Simulation summary

| compound | space group | system | functional | result |
|---|---|---|---|---|
| RhPtGa4 | P4/mmm | Pb substituting for Ga, 1 in 16 | DFT (PBEsol) | lattice parameter a 4.178 Å; unit cell dimension c 5.976 Å; mean dopant-site bond length (CN = 10) 2.890 Å; change in average atomic volume 2.878 % |
| Rh3Ga(111) surface | No. 221 | 13.1 Å film | HSE06 hybrid DFT | work function 4.93 eV |